First-principles data

the gas-phase reaction AlH2(tBu) → AlH + isobutane was studied in transition-state theory on r2SCAN-D4//PBE0-D3(BJ) (remark: not checked against measurements), where its log10 of the high-pressure-limit unimolecular rate constant k∞ in s⁻¹ at 200 °C equals -9.6, its log10 of the high-pressure-limit unimolecular rate constant k∞ in s⁻¹ at 300 °C equals -5.7 and its log10 of the high-pressure-limit unimolecular rate constant k∞ in s⁻¹ at 400 °C equals -2.9.

A Zn atom (bonded to 4 O; to 5 O without the defect; 3.64 Å from the defect) at interstitial H (charge -1; as a hydroxyl; nearest metals Ga at 2.6 Å, Ga at 2.6 Å, Zn at 3.1 Å, Zn at 3.1 Å and Zn at 3.2 Å) in non-crystalline InGaZnO4 formed by cooling at 3 kelvin per picosecond was studied in HSE06 on r2SCAN geometries (remark: such values missed their lab check; a learned potential made the glass; metals trap two of the electrons, and in HSE06 such forms are almost never as stable as charge +1; includes a lasting rearrangement of the glass), where its nuclear quadrupole coupling constant C_Q of ⁶⁷Zn equals 33.2 MHz.